Simulation summary

Formula & Symmetry & System & Functional & Resistivity times mean free path, ρλ (along c) [10⁻¹⁶ Ω m²] \\
\hline
AgCu2Mo & P4/mmm & in the unit cell of MoPt2Ag & r²SCAN & 20.73 \\